{"compound": "SnFe3Ge", "space_group": "R-3m", "method": "r2SCAN", "magnetic moment per atom [μ_B/atom]": 1.43}
{"compound": "Ga5Mn2", "system": "slab cut parallel to the (100) plane, about 9 Å thick", "method": "r2SCAN", "magnetic moment per atom [μ_B/atom]": 0.85}
{"compound": "ordered Fe2Ga0.5Al2.5", "space_group": "P4/mmm", "method": "PBEsol", "magnetic moment per atom [μ_B/atom]": 0.13}
{"compound": "Ni2CoRu", "space_group": "P-6m2", "system": "(11-20) facet, 3.8 Å film", "method": "HISS", "remark": "doubtful: the run may have ended in a false, metastable or unconverged electronic or spin state", "magnetic moment per atom [μ_B/atom]": 1.57}